Computed values

With r²SCAN+U, we obtain for La3MoO7 (P212121, #19) a K/G of 2.01, a speed of sound (longitudinal) of 5.57 km/s, a transverse acoustic velocity of 3.05 km/s, a mean acoustic wave velocity of 3.40 km/s, a θD of 411 K and a minimum lattice thermal conductivity of 1.1 W/(m·K).
With r2SCAN, we obtain for pyrochlore La2Ir2O7 a maximum spin moment within an atomic sphere of 0.35 μB.
Calculations on ordered Hf0.5Zr0.5Fe5 (Pmmm, #47) with r2SCAN yield a bandgap calculated with spin–orbit coupling (SOC) of 0.00 eV.
With r2SCAN, we obtain for Sc2Ti2O5Se2 (I4/mmm, #139) a second-order elastic constant C11 of 209 GPa, a second-order elastic constant C12 of 32.4 GPa, a second-order elastic constant C13 of 23.0 GPa, a second-order elastic constant C33 of 25.6 GPa, a second-order elastic constant C44 of 23.9 GPa and a second-order elastic constant C66 of 84.6 GPa.
Calculations on Ba2Pt3InGa4 (P-4m2, #115) with r2SCAN yield a magnitude of CQ(In) of 150 MHz and a highest zero-field quadrupole resonance frequency of the In nuclei of 25.0 MHz.
With r²SCAN+rVV10, we obtain for PdAsSe3 (P21/m) an atomic volume of 21.5 Å^3/atom.
Calculations on CaSnO3 (Imma, #74) with r²SCAN + SOC yield a valence-band spin splitting Δv of 0.00 meV, a spin-splitting coefficient αVB of 0.00 eV Å, a conduction-band spin splitting of 0.00 meV and a linear spin-splitting coefficient of the conduction band of 0.00 eV Å.
As measured, Na3UO4 (cubic) has a formation enthalpy of -2.6219 eV/atom (298 K). With r²SCAN+U, we obtain for Na3UO4 (I4/mmm) a formation energy from the elements of -2.65 eV per atom.
With r2SCAN, we obtain for Ti4Ni3Pd2 (C2/m, #12) a number of 3d electrons per titanium atom in filled states of 2.9, a centroid of the occupied Ti 3d PDOS (EF = 0) of -2.04 eV, a number of 3d electrons per nickel atom in filled states of 8.8, a centroid of the occupied Ni 3d PDOS (EF = 0) of -2.09 eV, a number of 4d electrons per palladium atom in filled states of 9.2 and a centroid of the occupied Pd 4d PDOS (EF = 0) of -4.17 eV.
Calculations on C32H28Cu2N4O12 (P-1, #2) with r²SCAN+rVV10 yield a mean Bader charge on nitrogen atoms of -1.30 e, a mean Bader charge on hydrogen atoms of 0.17 e, a mean Bader charge on copper atoms of 1.22 e, a mean Bader charge on carbon atoms of 0.40 e and a mean Bader charge on oxygen atoms of -1.24 e.
With r²SCAN+U, we obtain for BaNiTeO6 (P312) a compression modulus of 106 GPa.
With r2SCAN, we obtain for HfPdIn (P-62c, #190) an electric field gradient Vzz at Hf of 11.7 ×10²¹ V/m², an asymmetry parameter η of the Hf EFG tensor of 0.47, a magnitude of CQ(Hf) of 957 MHz, a highest zero-field quadrupole resonance frequency of the Hf nuclei of 200 MHz, an electric field gradient Vzz at In of 6.56 ×10²¹ V/m² and an asymmetry parameter η of the In EFG tensor of 0.68.
Calculations on La3Ag3Au2 (P-62m, #189) with r2SCAN yield a plasma energy ħω_p of 3.47 eV, an RMS Fermi velocity of 3.84 ×10⁵ m/s, a product of electrical resistivity ρ and carrier mean free path λ of 17.2 ×10⁻¹⁶ Ω m², a smallest principal plasma frequency of 3.35 eV, a maximum plasma frequency of 3.70 eV and a ρ0λ along the best axis of 14.8 ×10⁻¹⁶ Ω m².
Calculations on ordered Mg0.5Zn0.5Se (P-4m2, #115) with r²SCAN+rVV10 yield a pressure coefficient of the band gap dE_g/dP of 69.8 meV/GPa, a calculated bandgap volume deformation potential αV of -4.08 eV, a calculated volume deformation potential of the minimum direct band gap of -4.08 eV and a B of 58.5 GPa.
With r2SCAN, we obtain for RbNp3O9 (Pm, #6) an energy above the convex hull of 35 meV/atom, a crystal binding energy relative to isolated atoms of 6.02 eV per atom, a crystal density of 6.78 g/cm3 and an E_form (SOC) of -3.042 eV per atom.
With r2SCAN, we obtain for La2Ir3PtGa4 (P-4m2, #115) a mean ε2 over 800–2500 nm (interband only, no Drude term) of 36.
With r2SCAN, we obtain for Rb3CuSi4 (Pmmn, #59) an electron effective mass m* of 0.54 m₀.
Calculations on Y3Mg3Ag2Au (P-62m, #189) with r2SCAN yield an electric field gradient Vzz at Y of 1.44 ×10²¹ V/m², an asymmetry parameter η of the Y EFG tensor of 0.84, an electric field gradient Vzz at Mg of 0.32 ×10²¹ V/m², an asymmetry parameter η of the Mg EFG tensor of 0.61, a magnitude of CQ(Mg) of 1.54 MHz and a highest zero-field quadrupole resonance frequency of the Mg nuclei of 0.433 MHz.
With r2SCAN, we obtain for Ti6VSb2 (P-62m) a compression modulus of 114 GPa.
Calculations on VF4 (Pnnm, #58) with r²SCAN+U+rVV10 shifted to the HSE06 gap yield an energy at which direct absorption first reaches 1 per micrometre of 3.55 eV, a calculated absorption onset relative to the band gap of 0.15 eV, an energy at which direct absorption first reaches 10 per micrometre of 5.49 eV, a direct optical absorption coefficient α at λ = 589 nm of 0.00 per μm and an ideal PCE at 0.5 μm absorber thickness (direct transitions only) of 0.6 %.
Calculations on Hf2MoFe5B2 (P4/mbm) with r2SCAN yield a density of states at the Fermi energy of 0.30 per eV per atom.
Calculations on C6H3F3 (C2/c, #15) with r²SCAN+rVV10 shifted to the HSE06 gap yield a principal index of refraction at λ = 589 nm with vibration direction 6° from c of 1.45, a n (E ∥ b, λ = 589 nm) of 1.84 and a n (λ = 589 nm, E nearly ⊥ bc) of 1.84.
With r2SCAN, we obtain for YMn2GaC (Cmcm, #63) an atomic volume of 15.2 Å^3/atom.
Calculations on MgCoAl5 (P4/mmm) with r2SCAN yield a dNN(Co–Al) of 2.43 Å, a NN Al–Al separation of 2.58 Å and a dNN(Mg–Al) of 2.87 Å.